Computed values

TiNb₂SiC₄ in P3m1 / MS1 / density of states N(E) averaged over approximately E_F ± 0.2 eV 0.465 states/eV per atom
AlAuS₂ in C2 / PET-OMAD-S (machine-learned potential) (remark: without LO-TO splitting) / highest phonon wavenumber at q = 0 (without LO–TO splitting) 447 cm-1
wolframite-type GaTaO4 in P2/c, +2.4% biaxial strain in the (001) plane / r²SCAN / volume per atom 10.9 Å3/atom
RbK2H2F in I4/mmm, -0.75% biaxial strain in the (001) plane / r²SCAN / volume per atom 22.1 Å3/atom
BiBaO₂I in Cmcm / HSE (remark: doubtful: two programs disagree under PBEsol) / average distance d_avg from Ba to the 4 nearest atoms 2.665 Å
InGa6P7 in R3m / GGA-PBEsol / polycrystalline shear wave velocity 3.372 km s⁻¹ / Debye temperature (elastic) 405.1 K
γ-InSe in R3m, +3% uniaxial strain along [1-100] / rev-vdW-DF2 / volume per atom 30.3 Å3/atom
Ni₂LaMgSi₂ in P3̄m1 / PBEsol+DMFT / calculated bandgap energy 0.00 eV
Al₂CO in I4̄2d / GW (G₀W₀@HSE06) / calculated bandgap energy 3.37 eV
InBPSb in P21/m / PET-OMat-S (machine-learned potential) / lowest optical phonon frequency at Γ (imaginary shown as negative) -137.4 cm-1
In₃MgBa₂ in Cm, at 1.5 GPa / r²SCAN / lowest optical phonon frequency at Γ (imaginary shown as negative) 60.06 cm-1
InSb₃SSe₅ in Cm / r2SCAN+D3(BJ)-ATM / volume per atom 26.7 Å3/atom